First-principles data

Cl on S's site next to Re on Mo's site in 2H-MoS2 in P63/mmc (2H polytype, at the measured lattice, charge 0, atom: Cl with 2 Mo at 2.49 Å, 4 S at 2.97 to 3.21 Å and 1 Re at 3.12 Å, part of the defect) was studied in r2SCAN ΔSCF (remark: such values missed their lab check, which had only other elements), where its Cl 2p core-level binding energy shift relative to substitutional Cl on the S site in charge state +1 equals -1.93 eV, its Cl 2p initial-state CLS vs. Cl_S (q = +1) equals -1.92 eV and its final-state component of the Cl 2p CLS (vs. Cl_S with q = +1) equals -0.01 eV.
Within PBEsol ΔSCF on r2SCAN geometries, Cl on O's site next to La on Al's site in α-Al2O3 in R-3c (charge +1, atom: Cl with 3 Al at 2.14 to 2.24 Å, 1 La at 2.66 Å and 7 O at 2.68 to 2.76 Å, part of the defect) (remark: such values missed their lab check, which had only other elements) is found to have a Cl 2p core-level binding energy shift relative to substitutional Cl on the O site in charge state +1 of -0.38 eV.